* Ba2Sr2Zn4Si3Ge (space group I4mm): DFT (LDA) (remark: doubtful) density of states within about 0.4 eV of the Fermi level 0.201 states/eV per atom
* W3Mo6MnCr2 (space group Imm2): r²SCAN+rVV10 density of states within about 0.4 eV of the Fermi level 0.635 states/eV per atom, energy of mixing from WMo2Cr and WMo2Mn in the F-43m structure -6.211 meV/atom
* La2Zn2Al4SiGe (space group Amm2): DFT (r2SCAN) density of states within about 0.4 eV of the Fermi level 0.431 states/eV per atom, highest zone-centre vibration of the computed cell 321.0 cm⁻¹, energy of mixing from LaZnAl2Si and LaZnAl2Ge in the I4mm structure -0.367 meV/atom
* V3Te4 (space group #176): DFT (r2SCAN) density of states within about 0.4 eV of the Fermi level 0.624 states/eV per atom